DFT results

Within MACE-MPA-0 (machine-learned potential), tetragonal UFe₂P₂ in P4/nmm ((001) biaxial strain, ε = +1.5%) is found to have a strain energy E_s of 4.673 meV atom⁻¹ and an average in-plane stress (tensile positive) of 3.587 GPa.
laitakarite (Bi₄Se₃) ((101̄0) biaxial strain, ε = -2%) was studied in CHGNet 0.3.0+D3(BJ) (machine-learned potential), where its strain energy E_s equals -1.275 meV atom⁻¹ and its average in-plane stress (tensile positive) equals 0.180 GPa.
Within DFT (r2SCAN), monoclinic Pb₂YNbO₆ in C2/m ((001) in-plane biaxial strain of +2.4%, no out-of-plane cell relaxation) (remark: doubtful: two programs disagree under PBEsol) is found to have a strain energy E_s of 15.38 meV atom⁻¹.
monoclinic SrMg₄O₅ in C2/m ((001) in-plane biaxial strain of +4.5%, no out-of-plane cell relaxation) was studied in PET-OMat-S (machine-learned potential), where its strain energy E_s equals 36.66 meV atom⁻¹ and its average in-plane stress (tensile positive) equals 9.968 GPa.
tetragonal Zr₂NbSi₂ in P4/mbm (ε_[110] = -2.4%, uniaxial) was studied in MACE-MPA-0 (machine-learned potential), where its strain energy E_s equals 7.980 meV atom⁻¹ and its uniaxial stress σ (positive in tension) equals -6.004 GPa.
Within EAM (force field), rhombohedral Mo₆Ni₇ in R3̄m (ε_[11̄00] = +3%, uniaxial) is found to have a strain energy E_s of 8.540 meV atom⁻¹ and a uniaxial stress σ (positive in tension) of 6.814 GPa.
Within PET-OMAD-S (machine-learned potential), trigonal MgCdHg₂Se₄ in P3m1 ((0001) biaxial strain, ε = -1%) is found to have a strain energy E_s of 1.329 meV atom⁻¹ and an average in-plane stress (tensile positive) of -0.760 GPa.
Within Stillinger-Weber (force field), trigonal CdZn₅SSe₅ in P3m1 (-2.4% [112̄0] uniaxial strain, lateral dimensions fixed) is found to have a strain energy E_s of 4.441 meV atom⁻¹ and a uniaxial stress σ (positive in tension) of -2.587 GPa.
Within DFT (r2SCAN), NaFeAlH6 in P312 (+1.5% biaxial strain in the (0001) plane, other dimensions held) is found to have a strain energy E_s of 2.168 meV atom⁻¹ and an average in-plane stress (tensile positive) of 2.798 GPa.
2H-InAs (ε_[0001] = +3%, uniaxial) was studied in hybrid DFT (HSE06) (remark: doubtful: the result may have an error that comes from the set-up or the analysis), where its strain energy E_s equals 8.491 meV atom⁻¹ and its uniaxial stress σ (positive in tension) equals 3.505 GPa.
orthorhombic Nb₂MoO₈ in Cmm2 ((001) biaxial strain, ε = +1%) was studied in DFT-PBEsol (remark: doubtful: two programs disagree under PBEsol), where its strain energy E_s equals 3.864 meV atom⁻¹.
orthorhombic ordered Cd₀.₂₅Hg₀.₇₅Te in Pmn2₁ ((001) in-plane biaxial strain of -2.25%, no out-of-plane cell relaxation) was studied in DFT (r2SCAN), where its strain energy E_s equals 11.21 meV atom⁻¹ and its average in-plane stress (tensile positive) equals -2.284 GPa.
Within rVV10, trigonal InBi₄Se₇ in P3̄m1 ((0001) biaxial strain, ε = -2%) is found to have a strain energy E_s of 4.466 meV atom⁻¹ and an average in-plane stress (tensile positive) of -1.244 GPa.
orthorhombic Ti₃Sn ((001) in-plane biaxial strain of -4.5%, no out-of-plane cell relaxation) was studied in PET-MAD-S 1.6 (machine-learned potential), where its strain energy E_s equals 63.65 meV atom⁻¹ and its average in-plane stress (tensile positive) equals -14.01 GPa.
Ta3Mo5 in Imm2 (+2% biaxial strain in the (100) plane, other dimensions held) was studied in DFT (r2SCAN) (remark: doubtful: two programs disagree under PBEsol), where its strain energy E_s equals 22.89 meV atom⁻¹.
Within DFT (r2SCAN), Ni3Ti-type TiPt₃ ((0001) in-plane biaxial strain of +2%, no out-of-plane cell relaxation) is found to have a strain energy E_s of 20.49 meV atom⁻¹ and an average in-plane stress (tensile positive) of 10.60 GPa.